First-principles data

| Crystal | Symmetry | System | Method | Result |
|---|---|---|---|---|
| Th3N4 | R-3m, No. 166 | - | r²SCAN+rVV10 | calculated minimum direct energy gap 2.17 eV |
| Lu2SiI2 | R-3m, No. 166 | - | r2SCAN | density 6.60 g/cm³; ΔE vs. competing phases -27 meV atom⁻¹; atomization energy per atom 4.40 eV atom⁻¹ |
| Y2O2(O2) | C2/m, No. 12 | - | r²SCAN, from the elastic constants | polycrystalline longitudinal sound velocity 6.41 km/s; vt (polycrystal) 3.05 km/s; θD from the elastic constants Cij 433 K |
| FeS2O6 | P-1 | - | r²SCAN+U | net magnetic moment μ 0.00 μB per atom |
| ZnGa2GeN4 | I-42m | - | r2SCAN | K0 192 GPa |
| MgS | F-43m | - | PBEsol, with HSE06's band energies | relative contribution of acoustic modes to the resistivity of holes, to the nearest 5% 40 %; hole momentum relaxation time 8 fs; mobility of holes along the most favourable axis, computed using full matrix elements 8 cm² V⁻¹ s⁻¹; thermopower magnitude at a hole density of 10¹⁸ cm⁻³ from the same model 630 μV K⁻¹; valence-band DOS mass m*_DOS based on HSE06 band energies 3.52 m0; density-of-states-mass-weighted hole mobility 55 cm² V⁻¹ s⁻¹ |
| Fe2CoAl | F-43m | double counting: fixed, bands: r2scan, kelvin: 600 | r²SCAN+DMFT at 600 K with a fixed double counting | relative change in resistivity for a tenfold reduction in the assumed scattering rate 1 %; thermoelectric power factor S²σ of the paramagnetic phase at 600 K from DMFT 1.4 μW/(cm K²); κe(600 K) from paramagnetic DMFT 7.4 W/mK |
| Ta2Al4C5 | R-3m, No. 166 | - | r2SCAN | enthalpy of formation -0.35 eV atom⁻¹ |
| Mg2CrO4 | Fd-3m, No. 227 | - | r²SCAN+U | maximum on-site magnetic moment 1.56 μB; μ0M 0.00 T; E(lowest non-FM order) − E(FM) -1 meV per magnetic atom |
| ScCrTeO6 | P321, No. 150 | - | r2SCAN | K0 183 GPa |
| HfTi5N5 | C2/m, No. 12 | - | r2SCAN | net magnetic moment μ 0.00 μB per atom |
| ordered Zr0.75Ti0.25O2 | P1, No. 1 | - | r²SCANh | calculated energy gap 4.65 eV |
| La3O3Se | R-3 | - | r²SCAN+rVV10 | volume per atom 21.7 A^3/atom |
| YAgSi | P-62m | - | isotropic Eliashberg theory in PBEsol | isotropic Eliashberg Tc 0.0 K |
| HgCdTeSe | I212121 | temperature: 300 | r²SCAN+rVV10 | maximum directional lattice thermal conductivity at room temperature from the Boltzmann transport equation with r2SCAN 0.65 W/mK; r2SCAN-BTE orientationally averaged lattice thermal conductivity at room temperature in the isotopically pure limit 0.57 W/mK; 4-phonon to total scattering rate ratio for heat-carrying modes (phonon BTE, r2SCAN, 300 K) 43.0 %; phonon mean free path at which the normalized cumulative κL reaches 0.5 (BTE with r2SCAN, T = 300 K) 5.5 nm; κ_lat along the a axis at room temperature from the phonon Boltzmann equation in r2SCAN 0.63 W/mK; κ_lat,b (300 K, BTE, r2SCAN) 0.65 W/mK |
| Ba2P2Se6 | P2_1/c, No. 14 | - | HSE06 | calculated minimum direct energy gap 3.22 eV |